1. O vacancy in the interfacial region between Al2O3 and the As-terminated In0.5Ga0.5As(001) substrate, 5.2 Å into the amorphous Al2O3 from interface 1, the upper As-terminated (001) face of In0.5Ga0.5As against Al2O3, total charge +1, reaction: H in the O vacancy → the vacancy + H on a nearby anion: r²SCAN (remark: one path at one site in one model; the products have a lower arrangement; not checked against measurements) ETS − EFS 0.14 eV, EFS − EIS 3.07 eV
2. Si(100)-(2×1) passivated with one F per dimer atom (two per dimer), etch step (*Si)2(*SiF)Si• + SF6(g) → (*Si)2(*SiF)SiF + SF5(g) (the dangling bond taking F from SF6), 1.18 nm² cell: HSE06-D3(BJ)//r2SCAN+rVV10 (remark: this method missed its lab check on barriers; its electronic state is in doubt; semilocal DFT tends to lower or remove radicals' barriers) backward barrier from the adsorbed product state 1.92 eV
3. α-cristobalite SiO2(101) with 4.9 Q3 silanols (single Si-OH) per nm², reaction O-SiMe2(NMe2)* + MeOH → O-SiMe2(OMe)* + HNMe2 (co-reactant's ligand exchange; following O-H* + SiMe2(NMe2)2 → O-SiMe2(NMe2)* + HNMe2; the grafted Si is bonded to one O of the surface), 1.63 nm² cell: ωB97M-V//r2SCAN+rVV10 with a CCSD(T) cluster correction (remark: r2SCAN+rVV10 missed its lab check on barriers; a higher saddle may lie on the way; the by-product is still bonded) backward barrier from the adsorbed products 0.21 eV
4. near-interface oxygen vacancy in a-SiO2/a-InGaZnO4, 0.7 Å into the amorphous InGaZnO4 from interface 2, total charge +1, reaction: H in the O vacancy → the vacancy + H on a nearby anion: r²SCAN (remark: one path at one site in one model; the products have a lower arrangement; not checked against measurements) ETS − EFS 0.93 eV
5. Si0.5Ge0.5(100)-(2×1) surface, each dimer atom capped by one H, etch step (*Ge)2(*SiH)GeH + H2O2(g) → (*Ge)(*SiH)GeH(OH) + *Ge(OH) (H2O2 breaking the Ge-Ge back bond), 1.22 nm² cell: HSE06-D3(BJ)//r2SCAN+rVV10 (remark: r2SCAN+rVV10 missed its lab check on barriers; a higher saddle may lie on the way; a lower path may exist; a structure isn't fully relaxed; its electronic state is in doubt; one random arrangement of the alloy; other bonds change too; the etchant has already bound at the start; the saddle covers only part of the step; the saddle may be that of another motion) Ea,reverse relative to an intermediate 5.70 eV
6. dangling bond on a silicon atom with two Si and one O nearest neighbors, in the vicinity of the interface of the Si(001)/SiO2/HfO2 stack, 0.6 Å into the Si from interface 1, the upper (001) face of Si against SiO2, total charge 0, reaction: Si• + NH3 → Si-NH2 + H: r2SCAN+rVV10 (remark: one path at one site in one model; the bonds that change differ from those named; the released atom ends up bonded, not free; may include a change elsewhere in the stack; the products have a lower arrangement; not checked against measurements) ETS − EFS 0.86 eV
7. near-interface oxygen vacancy in a-HfO2/a-In2O3, 1.6 Å into the amorphous In2O3 from interface 2, total charge +1, reaction: H in the O vacancy → the vacancy + H on a nearby anion: r²SCAN (remark: one path at one site in one model; may include a change elsewhere in the stack; the products have a lower arrangement; not checked against measurements) ETS − EFS 0.61 eV, EFS − EIS 0.52 eV
8. •Si≡SiO2 dangling-bond center close to the interface between SiO2 and (110)-oriented Si0.75Ge0.25 biaxially strained to Si, 1.4 Å into the amorphous SiO2 from interface 1, total charge +1, reaction: Si-H → bare Si + H in a nearby bond: HSE06 (remark: one path at one site in one model; this method missed its lab check) ETS − EFS 0.49 eV
9. O vacancy near the interface between amorphous Al2O3 and bixbyite In2O3(001), Al2O3 on top, 2.4 Å into the bixbyite In2O3 from interface 1, total charge 0, reaction: the O vacancy + H2 → 2 H on its cations: RPBE (remark: one path at one site in one model; the products have a lower arrangement; not checked against measurements) ETS − EFS 1.19 eV, EFS − EIS -0.71 eV
10. oxygen vacancy near the interface between a HfO2/SiO2 stack and Si0.75Ge0.25(001) strained to the silicon lattice, 0.3 Å into the Si0.75Ge0.25 from interface 1, the upper (001) face of Si0.75Ge0.25 against SiO2, total charge +1, reaction: Si-H-Si → Si-Si + H on a nearby anion: HISS (remark: one path at one site in one model; the products have a lower arrangement; not checked against measurements) ETS − EFS 1.55 eV, EFS − EIS 0.86 eV
11. AlN(0001) with 0.75 ML NH2 and 0.25 ML NH3 on the top-layer Al sites, etch step *Al + *NH2 + HCl(g) → *Al-Cl + NH3(g) (HCl turning NH2 into NH3), 1.00 nm² cell: rev-vdW-DF2//r2SCAN+rVV10 (remark: not checked against measurements; a higher saddle may lie on the way; a lower path may exist; the polar slab has an unscreened field; the saddle covers only a later part of the step; the saddle covers only part of the step; the saddle may be that of another motion) backward barrier from the surface-bound products 1.30 eV
12. β-Si3N4(0001) with 6.0 NH2 and 6.0 NH per nm², etch step (*N)2(*NH)SiCl + H2O(g) → (*N)2SiCl(OH)···*NH2 (H2O adding across the Si-N back bond (to *NH)), 1.50 nm² cell: rev-vdW-DF2//r2SCAN+rVV10 (remark: r2SCAN+rVV10 missed its lab check on barriers; other bonds change too; the product isn't quite the equation's) Ea (reverse) 2.31 eV
13. an O vacancy near the interface of SiO2 on Si(001) (model 2), 5.0 Å into the amorphous SiO2 from interface 1, total charge +1, reaction: Si-H-Si → Si-Si + H on a nearby anion: HSE06 (remark: one path at one site in one model; the products have a lower arrangement; not checked against measurements) ETS − EFS 1.28 eV, EFS − EIS 1.14 eV
14. threefold-coordinated Si atom bonded to two N and one O, close to the Si4O5N2/Si(001) interface, 1.9 Å into the amorphous Si4O5N2 from interface 1, total charge 0, reaction: Si-H + NH3 → Si-NH2 + H2: HSE06 (remark: one path at one site in one model; a route with other bond changes is lower; an end point may not be fully relaxed; more than one step, with one saddle converged; not checked against measurements) ETS − EFS 2.51 eV
15. surface-chlorinated α-Al2O3(0001) with terminal Cl and bridging OH coverages of 5.1 and 5.1 nm⁻², respectively, etch step *AlCl + *OH + HF(g) + HF(g) → *AlCl-F + HF(g) + H2O(g) (HF turning OH into H2O, with a second HF as the proton's relay), 1.37 nm² cell: RPBE//r2SCAN+rVV10 (remark: not checked against measurements; the product is barely a minimum) backward barrier from the surface-bound products 0.05 eV
16. unsaturated bond on a Si atom bonded to three C atoms, close to the interface of SiO2 on the polar faces of 4H-SiC, model 3, 0.6 Å into the 4H-SiC from interface 1, the Si face, (0001), of 4H-SiC against SiO2, total charge 0, reaction: Si• + H2 → Si-H + H: HSE06 (remark: one path at one site in one model; the released atom ends up bonded, not free; this method missed its lab check) ETS − EFS 2.21 eV